Within hybrid DFT (HSE06), tetragonal Li4NF (I4_1/a) is found to have a theoretical lowest direct bandgap of 3.626 eV.